Calculated properties

1. NbSi₂P₄ [R3m]: optB86b-vdW average volume per atom 19.1 Å³ per atom
2. LiZr₂Ir₂CuSn₂ [R3m]: r2SCAN+rVV10 (remark: with spin-orbit coupling) ΔE vs. competing phases 52 meV per atom